Computed values

With DFT-HSE06, we obtain for the (10-10) surface of Y6RuSb2 (P-62m) (7.0 Å film) (remark: doubtful: it includes the strain energy of another functional's geometry) a surface formation energy of 0.87 J m-2.

With TM, we obtain for a (11-20) slab of HgZn2S3 (mercury zinc sulfide) (#156) (9.7 Å film) (remark: doubtful: it includes the strain energy of another functional's geometry) a surface formation energy of 0.37 J m-2.